Ni₃Co₃W₂(101̄0) surface (space group R32), 3.9 Å slab
functional: GGA-PBEsol
surface formation energy: 2.96 J m-2

Fe₃B(010) surface (space group Pnma), 13.0 Å slab
functional: HSE
remark: doubtful: it includes the strain energy of another functional's geometry
surface formation energy: 2.40 J m-2

Mo₂HfN₃(101̄0) surface (space group P6₃22), 4.3 Å slab
functional: r2SCAN+SOC
remark: doubtful: it includes the strain energy of another functional's geometry
surface formation energy: 2.63 J m-2

InPd₂Ce₂(100) surface (space group P4/mbm), 3.8 Å slab
functional: MACE-MPA-0 (machine-learned potential)
surface formation energy: 1.12 J m-2

MoTaB(001) surface (space group Cmcm), 7.9 Å slab
functional: GGA-PBEsol
surface formation energy: 3.83 J m-2

PdLa₂Ge₂(010) surface (space group C2/m), 4.4 Å slab
functional: PET-OMAD-S (machine-learned potential)
surface formation energy: 1.03 J m-2

InAgCa₂(110) surface (space group Pmma), 9.1 Å slab
functional: MS1
remark: doubtful: it includes the strain energy of another functional's geometry
surface formation energy: 0.73 J m-2

Zn₂CdSe₂Te(112̄0) surface (space group P3m1), 8.4 Å slab
functional: GGA-PBEsol
surface formation energy: 0.31 J m-2

Fe₅B₂(100) surface (space group Cmmm), 7.2 Å slab
functional: r²SCAN
surface formation energy: 3.02 J m-2

PbTe(112̄0) surface (space group P6₃/mmc), 13.5 Å slab
functional: optB88-vdW
remark: doubtful: it includes the strain energy of another functional's geometry
surface formation energy: 0.43 J m-2

MgZr2N (space group R3m), (11-20) surface, 4.9 Å film
functional: r2SCAN+rVV10
surface formation energy: 1.86 J m-2

YbNi(010) surface (space group Pnma), 7.8 Å slab
functional: LDA
remark: doubtful: it includes the strain energy of another functional's geometry
surface formation energy: 1.39 J m-2

GaPtLa₂(100) surface (space group P2₁/m), 17.1 Å slab
functional: MACE-MPA-0 (machine-learned potential)
surface formation energy: 0.72 J m-2

Cu₅Au₂Pd₄(100) surface (space group C2/m), 12.8 Å slab
functional: HSE03
remark: doubtful: it includes the strain energy of another functional's geometry
surface formation energy: 1.46 J m-2

KICl₂(001) surface (space group C2/c), 4.3 Å slab
functional: GGA-PBEsol
surface formation energy: 0.07 J m-2

Pb₂RuKO₆(010) surface (space group P2₁/c), 12.5 Å slab
functional: HSE
remark: doubtful: it includes the strain energy of another functional's geometry
surface formation energy: 0.16 J m-2